Simulation summary

[r2SCAN] SrPb3Ge2Se8 (C2): mixing energy relative to Sr2GeSe4 and Pb2GeSe4 in the Ama2 structure = -6.354 meV per atom